Simulation summary

At the GGA-PBE level, the (010) surface of GeSi2N4 (P21/m) (5.9 Å film) (remark: doubtful: it includes the strain energy of another functional's geometry) shows a surface energy of 2.32 J/m².
According to LDA, AlVC2(10-10) surface (P63mc, hexagonal) (8.6 Å film) (remark: doubtful: it includes the strain energy of another functional's geometry) has a surface energy of 2.06 J/m².
At the r²SCAN level, the neutral point defect Al_Si (site 1 of 2) in kyanite (Al2SiO5) (32-atom cell) shows a net spin moment of the cell of 1 μB and a largest spin moment on one atom of 0.289 μB.
According to r²SCAN, Ni3Sn4(1 1 0) surface (C2/m, monoclinic) (3.8 Å film) has a surface energy of 1.15 J/m².